Calculated properties

Formula, Symmetry, Functional, Result
B3ON2F, P21, r2SCAN+rVV10, mass per unit volume 2.22 g/cm3; energy relative to competing phases 18 meV/atom; cohesive energy (E_coh) 6.58 eV atom⁻¹
Ta2Mo2C3, C2/m, r2SCAN meta-GGA, mass per unit volume 11.74 g/cm3; energy relative to competing phases 44 meV/atom; cohesive energy (E_coh) 7.55 eV atom⁻¹; DOS at EF 0.40 per eV per atom
Cu2NiO3, Pmmn, r2SCAN+U, mass per unit volume 6.61 g/cm3; energy relative to competing phases 32 meV/atom
CsAsO3, Cmce, r2SCAN meta-GGA, mass per unit volume 3.74 g/cm3; energy relative to competing phases 32 meV/atom; cohesive energy (E_coh) 4.06 eV atom⁻¹
ZnInNS, Pmn21, r2SCAN+rVV10, mass per unit volume 5.46 g/cm3; energy relative to competing phases 38 meV/atom; cohesive energy (E_coh) 3.58 eV atom⁻¹
NaLi2P, Fm-3m, r2SCAN+rVV10, mass per unit volume 1.89 g/cm3; energy relative to competing phases 21 meV/atom; cohesive energy (E_coh) 2.64 eV atom⁻¹
LiLu2CH3, P63/mmc, r2SCAN meta-GGA, mass per unit volume 7.32 g/cm3; energy relative to competing phases 54 meV/atom; cohesive energy (E_coh) 4.14 eV atom⁻¹; DOS at EF 0.04 per eV per atom
CsYO2, R-3m, r2SCAN+rVV10, mass per unit volume 5.77 g/cm3; energy relative to competing phases -57 meV/atom; cohesive energy (E_coh) 5.67 eV atom⁻¹